Simulation summary

At the ωB97X-D3(BJ) level, the gas-phase oxygen transfer NbHCp2 + N2O → NbH(O)Cp2 + N2 shows a Hirshfeld charge on the Nb in the first reactant of 0.39 e, a N-O distance (reacting bond in the second reactant) of 1.18 Å, a N-O Mayer bond order (reacting bond in the second reactant) of 1.74 and a Hirshfeld charge on the N at the reaction site in the second reactant of 0.22 e.